First-principles data

compound; theory; remark; minimum energy thermochemically required for the reaction at 0 K [eV]
gas-phase OH⁺ formation via e⁻ + Zn(OH)2 → Zn(OH) + OH⁺ + 2e⁻; CCSD(T)//ωB97X-D3(BJ); not checked against measurements; 17.27
appearance of F⁺ from gaseous AlFI under electron impact (co-products: AlI + 2 e⁻); CCSD(T)//ωB97X-D3(BJ); not checked against measurements; 22.04
Br⁻ production by DEA to gas-phase ZnFBr with ZnF as the neutral fragment; CCSD(T)//ωB97X-D3(BJ); not checked against measurements; 0.66
the gas-phase dissociative electron attachment e⁻ + PtOBr2 → PtOBr⁻ + Br; B2GP-PLYP-D3(BJ)//ωB97X-D3(BJ); "not checked against measurements; a ground state's spin is unsure"; -1.86